Calculated properties

With r2SCAN+rVV10, we obtain for the reaction HfCp(NMe2)3 → C11H22HfN3* + H* (by C-H scission; HfCp(NMe2)3 = (cyclopentadienyl)tris(dimethylamido)hafnium) at a full inhibitor layer of acetylacetone (enol) (bound by Hacac → C5H7O2* + ½ H2; 2.5 per nm²) on bare Ru(0001) (1.57 nm² cell) (remark: the inhibitors move aside, over an unknown barrier) a reacting C-H distance at the transition state of 1.67 Å, a reacting H-Ru distance at the transition state of 2.10 Å and a reacting C-Ru distance at the transition state of 2.47 Å.
Calculations on the reaction HfCp(NMe2)3 → C11H22HfN3* + H* (by C-H scission; HfCp(NMe2)3 = (cyclopentadienyl)tris(dimethylamido)hafnium) at a full inhibitor layer of butyl(dimethylamino)dimethylsilane (bound by SiMe2(nBu)(NMe2) → SiC8H20N* + ½ H2; 2.0 per nm²) on W (110), bare (1.48 nm² of surface per supercell) with r2SCAN+rVV10 yield a reacting C-H distance at the transition state of 1.83 Å, a reacting H-W distance at the transition state of 1.98 Å and a reacting C-W distance at the transition state of 3.61 Å.
With r2SCAN+rVV10, we obtain for the reaction Hf(NMe2)4 → C8H23HfN4* + H* (by C-H scission; Hf(NMe2)4 = tetrakis(dimethylamido)hafnium) at a full inhibitor layer of ethanethiol (bound by EtSH → C2H5S* + ½ H2; 6.1 per nm²), less one molecule per cell, on Cu (111), bare (1.48 nm² of surface per supercell) (remark: an unconfirmed saddle) a reacting C-H distance at the transition state of 1.90 Å, a reacting H-Cu distance at the transition state of 1.73 Å and a reacting C-Cu distance at the transition state of 3.11 Å.